Relaxed structures from a DFT study of EtSH adsorbed on Si(111), with one OH on each top Si atom

They can include metastable forms and reference structures, such as a clean host or a free molecule. Learned potentials proposed many of the starting structures, and made any amorphous part.

A slab (C2H24O9SSi54), relaxed in r2SCAN+rVV10 with the first 27 atoms held:
90
Lattice="11.531 0 0 -5.7655 9.9862 0 0 0 32" pbc="T T F"
H 1.922 1.11 5
H 5.765 1.11 5
H 9.609 1.11 5
H 0 4.439 5
H 3.844 4.439 5
H 7.687 4.439 5
H -1.922 7.768 5
H 1.922 7.768 5
H 5.765 7.768 5
Si 1.922 1.11 6.495
Si 5.766 1.11 6.495
Si 9.609 1.11 6.495
Si 0 4.438 6.495
Si 3.844 4.438 6.495
Si 7.687 4.438 6.495
Si -1.922 7.767 6.495
Si 1.922 7.767 6.495
Si 5.766 7.767 6.495
Si 0 0 7.28
Si 3.844 0 7.28
Si 7.687 0 7.28
Si -1.922 3.329 7.28
Si 1.922 3.329 7.28
Si 5.766 3.329 7.28
Si -3.844 6.657 7.28
Si 0 6.657 7.28
Si 3.844 6.657 7.28
Si 3.836 0.009 9.63
Si 7.688 0.005 9.625
Si 1.932 3.342 9.632
Si 5.764 3.325 9.629
Si 9.602 3.335 9.623
Si -3.832 6.66 9.632
Si 0.005 6.65 9.634
Si 3.832 6.653 9.635
Si 5.772 9.97 9.615
Si 0.002 2.211 10.34
Si 3.845 2.224 10.438
Si 7.687 2.221 10.42
Si -1.913 5.546 10.439
Si 5.77 5.55 10.388
Si -3.841 8.875 10.433
Si -0.005 8.878 10.385
Si 3.845 8.877 10.401
Si 1.917 5.549 10.473
Si 0.001 2.175 12.656
Si 5.781 5.523 12.729
Si -0.011 8.856 12.724
Si 3.848 8.856 12.75
Si 3.84 2.205 12.805
Si 7.692 2.197 12.778
Si -1.903 5.515 12.806
Si -3.843 8.854 12.798
Si 1.913 5.524 12.86
Si 1.891 1.099 13.536
Si 5.771 1.067 13.538
Si 9.636 1.088 13.514
Si 7.689 4.413 13.55
Si 5.755 7.721 13.535
Si 1.912 7.783 13.533
Si -0.007 4.322 13.562
Si 3.882 4.431 13.567
Si -1.909 7.741 13.555
O 5.805 0.866 15.201
O 9.716 1.03 15.181
O 1.772 1.089 15.2
O -0.051 3.904 15.175
O 7.657 4.324 15.216
O 3.993 4.398 15.235
O 5.7 7.537 15.199
O -1.875 7.671 15.223
O 1.902 7.877 15.209
H 1.813 8.777 15.549
H 1.404 1.903 15.568
H 9.936 1.877 15.589
H 4.373 5.197 15.621
H 5.821 1.681 15.715
H 7.779 5.161 15.679
H 5.639 8.357 15.701
H -1.817 8.52 15.674
H -0.121 4.615 15.858
H 0.647 6.842 16.479
H 2.077 4.606 16.888
H 3.108 6.856 17.267
S 0.203 6.013 17.447
C 1.813 5.203 17.761
C 2.924 6.179 18.102
H 3.847 5.633 18.313
H 1.618 4.519 18.589
H 2.672 6.778 18.978

A slab (C2H24O9SSi54), relaxed in r2SCAN+rVV10 with the first 27 atoms held:
90
Lattice="11.531 0 0 -5.7655 9.9862 0 0 0 32" pbc="T T F"
H 1.922 1.11 5
H 5.765 1.11 5
H 9.609 1.11 5
H 0 4.439 5
H 3.844 4.439 5
H 7.687 4.439 5
H -1.922 7.768 5
H 1.922 7.768 5
H 5.765 7.768 5
Si 1.922 1.11 6.495
Si 5.766 1.11 6.495
Si 9.609 1.11 6.495
Si 0 4.438 6.495
Si 3.844 4.438 6.495
Si 7.687 4.438 6.495
Si -1.922 7.767 6.495
Si 1.922 7.767 6.495
Si 5.766 7.767 6.495
Si 0 0 7.28
Si 3.844 0 7.28
Si 7.687 0 7.28
Si -1.922 3.329 7.28
Si 1.922 3.329 7.28
Si 5.766 3.329 7.28
Si -3.844 6.657 7.28
Si 0 6.657 7.28
Si 3.844 6.657 7.28
Si 0.003 0 9.624
Si 7.692 0.006 9.628
Si -1.921 3.328 9.628
Si 1.923 3.343 9.632
Si 5.773 3.333 9.627
Si 0.01 6.649 9.633
Si 3.835 6.654 9.638
Si 7.678 6.655 9.63
Si -1.922 9.979 9.615
Si 0.007 2.219 10.403
Si 3.848 2.213 10.372
Si 7.691 2.222 10.425
Si -1.925 5.55 10.4
Si 5.755 5.547 10.432
Si -3.841 8.875 10.406
Si 0.003 8.875 10.389
Si 3.848 8.877 10.412
Si 1.924 5.55 10.477
Si 3.855 2.181 12.705
Si -1.938 5.521 12.747
Si -0.003 8.85 12.732
Si 0.018 2.19 12.751
Si 7.696 2.198 12.785
Si 5.743 5.518 12.796
Si -3.835 8.851 12.757
Si 3.85 8.858 12.764
Si 1.92 5.523 12.867
Si 1.95 1.082 13.522
Si 5.764 1.071 13.517
Si 9.632 1.085 13.543
Si -0.041 4.392 13.549
Si -1.913 7.729 13.528
Si 5.776 7.745 13.537
Si 3.846 4.347 13.582
Si 7.676 4.417 13.554
Si 1.916 7.777 13.554
O 5.733 0.931 15.186
O 2.012 1.012 15.19
O 9.671 0.985 15.209
O 3.874 4.008 15.21
O -0.177 4.22 15.207
O 7.677 4.343 15.222
O -1.884 7.607 15.195
O 5.826 7.672 15.205
O 1.878 7.864 15.23
H 2.282 1.838 15.61
H 1.676 8.747 15.566
H 5.669 1.771 15.655
H 9.843 1.82 15.658
H -0.452 5.013 15.681
H 7.518 5.182 15.67
H -1.872 8.449 15.664
H 5.875 8.52 15.662
H 3.997 4.748 15.848
H 3.5 7.138 16.555
H 1.219 6.099 16.985
H 1.847 4.458 17.101
S 4.187 6.326 17.382
C 1.585 5.343 17.682
H 0.775 5.079 18.368
C 2.778 5.876 18.451
H 2.511 6.752 19.044
H 3.179 5.128 19.137

A slab (C2H24O9SSi54), relaxed in r2SCAN+rVV10 with the first 27 atoms held:
90
Lattice="11.531 0 0 -5.7655 9.9862 0 0 0 32" pbc="T T F"
H 1.922 1.11 5
H 5.765 1.11 5
H 9.609 1.11 5
H 0 4.439 5
H 3.844 4.439 5
H 7.687 4.439 5
H -1.922 7.768 5
H 1.922 7.768 5
H 5.765 7.768 5
Si 1.922 1.11 6.495
Si 5.766 1.11 6.495
Si 9.609 1.11 6.495
Si 0 4.438 6.495
Si 3.844 4.438 6.495
Si 7.687 4.438 6.495
Si -1.922 7.767 6.495
Si 1.922 7.767 6.495
Si 5.766 7.767 6.495
Si 0 0 7.28
Si 3.844 0 7.28
Si 7.687 0 7.28
Si -1.922 3.329 7.28
Si 1.922 3.329 7.28
Si 5.766 3.329 7.28
Si -3.844 6.657 7.28
Si 0 6.657 7.28
Si 3.844 6.657 7.28
Si 0 0.004 9.63
Si 7.681 0.007 9.632
Si 1.912 3.333 9.623
Si 5.777 3.339 9.63
Si 9.607 3.323 9.628
Si 3.85 6.65 9.632
Si 0.014 6.663 9.629
Si 7.677 6.658 9.633
Si -1.919 9.973 9.618
Si 3.845 2.215 10.345
Si -0.002 2.22 10.427
Si 7.688 2.222 10.44
Si 1.931 5.545 10.429
Si -1.916 5.551 10.374
Si -3.843 8.879 10.414
Si 0 8.878 10.432
Si 3.839 8.874 10.394
Si 5.765 5.549 10.461
Si 3.842 2.183 12.665
Si -1.902 5.523 12.708
Si 3.834 8.845 12.738
Si 0 2.194 12.789
Si 7.684 2.203 12.808
Si 1.943 5.515 12.791
Si 5.768 5.523 12.841
Si -3.844 8.856 12.769
Si -0.002 8.858 12.796
Si 1.949 1.092 13.525
Si 5.73 1.102 13.54
Si 9.609 1.057 13.543
Si 0.003 4.419 13.54
Si -1.93 7.715 13.529
Si 3.848 4.34 13.556
Si 7.735 4.433 13.556
Si 1.924 7.735 13.551
Si 5.756 7.766 13.552
O 9.63 0.851 15.207
O 2.038 1.06 15.192
O 5.608 1.105 15.205
O 3.824 3.975 15.184
O -0.032 4.372 15.211
O 7.868 4.435 15.224
O -1.971 7.503 15.193
O 1.918 7.638 15.216
O 5.742 7.801 15.222
H 2.235 1.917 15.588
H 5.203 1.906 15.559
H 0.083 5.229 15.637
H 8.339 5.203 15.569
H 5.509 8.656 15.604
H 9.622 1.663 15.724
H -2.029 8.316 15.706
H 2.154 8.441 15.692
H 3.86 4.721 15.826
H 5.865 3.815 17.033
H 6.438 6.241 17.054
S 4.133 6.265 17.38
C 5.837 5.81 17.855
C 6.063 4.316 17.979
H 7.103 4.116 18.246
H 3.521 5.603 18.38
H 5.424 3.882 18.751
H 6.082 6.335 18.779
